Simulation summary

Q: What does HSE06+BSE give for AlGa₃Ge₂O₁₀ (#8)?
A: The refractive index at 589 nm with excitons is 1.944.

Task: estimate the HSE06+BSE result for RbLi2Br3 (Immm).
Answer: refractive index at 589 nm with excitons 1.889

Task: estimate the HSE06+BSE result for lead hafnium oxide (PbHfO₃) (#46).
Answer: refractive index at 589 nm with excitons 2.399

Q: What does HSE06+BSE give for H₄ISb (#129)?
A: The refractive index at 589 nm with excitons is 2.501.

Task: estimate the G0W0+BSE result for GeO₈SiSnZr (#119).
Answer: refractive index at 589 nm with excitons 1.968

Q: What does G0W0+BSE give for BeNa2SiSe4 (I-4)?
A: The refractive index at 589 nm with excitons is 2.392.

Q: What does HSE06+BSE give for barium gallium oxide (BaGa₂O₄) (#182)?
A: The refractive index at 589 nm with excitons is 1.912.

Task: estimate the HSE06+BSE result for LuHOSe (P21/m).
Answer: refractive index at 589 nm with excitons 2.471

Task: estimate the HSE06+BSE result for calcium magnesium fluoride (CaMg₃F₈) (#221).
Answer: refractive index at 589 nm with excitons 1.520

Task: estimate the HSE06+BSE result for indium hafnium oxide (In₂Hf₂O₇) (#12).
Answer: refractive index at 589 nm with excitons 2.034

Q: What does HSE06+BSE give for ordered Mg₀.₇₅Cd₀.₂₅Se (#215)?
A: The refractive index at 589 nm with excitons is 2.622.

Task: estimate the HSE06+BSE result for ZnAl2O4 (Cmcm).
Answer: refractive index at 589 nm with excitons 1.911
In the lab, ZnAl2O4 (gahnite, Fd-3m) shows a refractive index of 1.8 (at 589 nm, approximate value).